Computed values

## clean Ru(0001), inhibitor layer of chlorotrimethylsilane (bound by SiMe3Cl → SiC3H8Cl* + ½ H2), 1.57 nm² periodic slab, molecular surface concentration 0.6 nm⁻²
r2SCAN+rVV10 results
work function: 4.34 eV